Simulation summary

r2SCAN+rVV10 run on acetic acid adsorbed on fluorinated wurtzite ZnO(10-10), with 11.9 F per nm², coverage 0.75 per nm², intact (remark: the surface is metastable, as it has a lower form) finished: shortest bond from adsorbate O to surface Zn = 2.12 Å, shortest H-bond donated by the adsorbate (O–H···O, H···acceptor distance) = 1.39 Å, largest change in O–H bond distance upon adsorption = 0.111 Å, largest change in C–O bond distance upon adsorption = -0.077 Å, largest Δd(C-C) on adsorption = -0.014 Å